Computed values

SevenNet-0 (machine-learned potential) run on orthorhombic HfTaNbC3 (#44), -1.5% strain applied along the [100] axis finished: energy relative to the unstrained structure = 2.553 meV/atom, uniaxial normal stress (compression negative) = -4.649 GPa
HSE06 run on PdCu4Sb (F-43m) finished: atomic volume = 14 A^3/atom
PBEsol run on In2SnS (I-42d), +2.25% uniaxial strain along [110], other dimensions held finished: energy relative to the unstrained structure = 3.221 meV/atom, uniaxial normal stress (compression negative) = 1.478 GPa
HSE06 run on monoclinic Sc2TiNbO7 (#8) (remark: doubtful: a missing or small moment may come from starting with too little spin, or none) finished: density of electronic states g(E) within roughly 0.4 eV on either side of the Fermi level = 0.147 states/eV per atom